DFT results

compound & space group & system & method & remark & principal ⁹¹Zr hyperfine value (smallest in size) [MHz] & principal ⁹¹Zr hyperfine value (middle in size) [MHz] & principal ⁹¹Zr hyperfine value (largest in size) [MHz] \\
\hline
m-zirconium(IV) oxide & - & C–Sr complex (C$_{O}$–Sr$_{Zr}$), charge -1, spin 1/2, on the O site with 3 Zr at a mean 2.09 Å, about C1 symmetry, nucleus: Zr with 7 O at 2.05 to 2.27 Å, 3.13 Å from the atom with the most spin & HSE06 & the isotropic part is numerically unsure by about 3 MHz; the isotropic part lacks core polarization & -12.8 & -13.4 & -19.2 \\
ordered Hf$_{0.5}$Zr$_{0.5}$O$_{2}$ & Pc, No. 7 & substitutional Ta on the Hf site, polar orthorhombic phase, Hf and Zr in alternate (001) planes, charge -1, spin 1, about C1 symmetry, nucleus: Zr with 7 O at 2.05 to 2.33 Å, 3.36 Å from the atom with the most spin & HSE06 & hardly checked against measurements for such a metal; the isotropic part is numerically unsure by about 3 MHz; the isotropic part lacks core polarization & 2.24 & 3.20 & 3.89 \\